DFT results

ZrTiCo2Ni12 [I4/mmm] / DFT (PBEsol) / incompressibility: 212 GPa
rhombohedral Y8GaSe4S3 [R-3m, no. 166] / PET-OMAD-S (machine-learned potential) / incompressibility: 85 GPa